PaO₂ (protactinium dioxide) [Fm3̄m], (111)-oriented surface, 12.5 Å thick layer
functional: PBEsol
N(E) within ~0.2 eV of EF: 1.112 states/eV per atom

C49-titanium disilicide, (110)-oriented surface, 6.8 Å thick layer
functional: PBEsol
remark: doubtful
N(E) within ~0.2 eV of EF: 0.627 states/eV per atom

ZrMn2B2 [I4/mmm], (100) surface, 6.7 Å film
functional: HISS
N(E) within ~0.2 eV of EF: 0.322 states/eV per atom
near-EF spin polarization: -8.11 %
maximum spin magnetic moment on a single atom: 4.075 μ_B

Mg3Pd [P63/mmc], (11-20) surface, 9.2 Å film
functional: r2SCAN+SOC
remark: doubtful
N(E) within ~0.2 eV of EF: 0.471 states/eV per atom

ZrNi₂In₅ [I4/mmm], (100)-oriented surface, 10.8 Å thick layer
functional: PBEsol
N(E) within ~0.2 eV of EF: 0.547 states/eV per atom

Au2Ga5 [C2/c], (001) surface, 9.8 Å film
functional: PBEsol
N(E) within ~0.2 eV of EF: 0.330 states/eV per atom

MoRhPt [I4mm], (110)-oriented surface, 5.8 Å thick layer
functional: PBEsol
N(E) within ~0.2 eV of EF: 1.209 states/eV per atom

Ti₂RuNi₂Al₅ [P4/mmm], (101)-oriented surface, 8.6 Å thick layer
functional: HISS
N(E) within ~0.2 eV of EF: 0.437 states/eV per atom

Y₂CuAs₂ [P6₃/mmc], (112̄0)-oriented surface, 4.1 Å thick layer
functional: PBEsol
N(E) within ~0.2 eV of EF: 0.640 states/eV per atom

pyrite-type palladium diselenide, (001)-oriented surface, 9.3 Å thick layer
functional: r²SCAN
N(E) within ~0.2 eV of EF: 0.412 states/eV per atom

Nb₃WCN₃ [P3m1], (112̄0)-oriented surface, 5.9 Å thick layer
functional: r2SCAN+D3(BJ)-ATM
N(E) within ~0.2 eV of EF: 0.587 states/eV per atom

LaScIn [P4/nmm]
functional: PBEsol
N(E) within ~0.2 eV of EF: 1.700 states/eV per atom

PdAgSn2 [P-3m1], (11-20) surface, 10.4 Å film
functional: HSE06
N(E) within ~0.2 eV of EF: 0.354 states/eV per atom

Sr2IrAuIn4 [Amm2], (010) surface, 9.0 Å film
functional: PBEsol
N(E) within ~0.2 eV of EF: 0.588 states/eV per atom

1T-tantalum disulfide, free-standing 2D crystal, 2-layer
functional: rev-vdW-DF2
N(E) within ~0.2 eV of EF: 0.522 states/eV per atom

La₂Pd₆B [R3̄m]
functional: r2SCAN+SOC
N(E) within ~0.2 eV of EF: 0.287 states/eV per atom

KTmS₂ [R3̄m]
functional: PBEsol+SOC
N(E) within ~0.2 eV of EF: 1.899 states/eV per atom
maximum spin magnetic moment on a single atom: 1.492 μ_B
highest atom-resolved orbital moment mL in absolute value: 2.573 μ_B

MgY₆Ru₅ [Immm], (001)-oriented surface, 7.2 Å thick layer
functional: r²SCAN
N(E) within ~0.2 eV of EF: 0.930 states/eV per atom

Sr3Ca4Zn [P4/mmm], (110) surface, 11.0 Å film
functional: HSE06
N(E) within ~0.2 eV of EF: 0.989 states/eV per atom

MnAu₈Cu₂, film, in (110) orientation,, thickness: approx. 8 Å, indexing: ordered cell, substitution: Hg for outermost Au
functional: WC
N(E) within ~0.2 eV of EF: 0.362 states/eV per atom
maximum spin magnetic moment on a single atom: 4.117 μ_B

Ca₅Ag₄Zn [P4/mmm], (101)-oriented surface, 14.3 Å thick layer
functional: r2SCAN+rVV10
N(E) within ~0.2 eV of EF: 0.649 states/eV per atom

Sr₂NiO₃Cl [P4/nmm], (100)-oriented surface, 5.7 Å thick layer
functional: HISS
N(E) within ~0.2 eV of EF: 0.096 states/eV per atom
near-EF spin polarization: 100 %
maximum spin magnetic moment on a single atom: 1.293 μ_B

RuRhCoAl₃ [P3m1], (112̄0)-oriented surface, 4.1 Å thick layer
functional: HSE06
N(E) within ~0.2 eV of EF: 0.463 states/eV per atom
near-EF spin polarization: -7.14 %
maximum spin magnetic moment on a single atom: 2.010 μ_B

LaAgCu, film, in (110) orientation,, thickness: approx. 8 Å, indexing: ordered cell, substitution: Y for outermost La
functional: PBEsol
N(E) within ~0.2 eV of EF: 0.703 states/eV per atom